DFT-PBEsol gives TiF3 (Pm-3m) an electronic DOS in a window of about ±0.4 eV centered on the Fermi energy of 0.516 states/eV per atom, a spin polarisation near the Fermi level of 91.26 %, an ω_max(Γ) of the simulation cell of 524.7 cm-1 and a largest single-site spin moment (m_max) of 0.822 μB.

DFT-PBE gives Ti2NbN3 (C2/m) (-2% biaxial strain in the (001) plane) an electronic DOS in a window of about ±0.4 eV centered on the Fermi energy of 0.426 states/eV per atom.

RPBE predicts that Cd3Mn2Te5 (R-3m) (spins ferromagnetic) has an electronic DOS in a window of about ±0.4 eV centered on the Fermi energy of 0.318 states/eV per atom, a spin polarisation near the Fermi level of 39.25 % and a largest single-site spin moment (m_max) of 4.338 μB.

revPBE gives ZrWSn2Se4S4 (C2/m) (+1.5% biaxial strain in the (100) plane, other dimensions held) (remark: doubtful: the average over energy may be far from the value at the Fermi level itself, and can even change the other way) an electronic DOS in a window of about ±0.4 eV centered on the Fermi energy of 0.472 states/eV per atom.